Simulation summary

Al₆As₄SbP (Cm) by PBE+D3(BJ) (remark: doubtful: it includes the strain energy of another functional's geometry) => energy of mixing from Al3As2Sb and Al3As2P in the Imm2 structure 8.975 meV/atom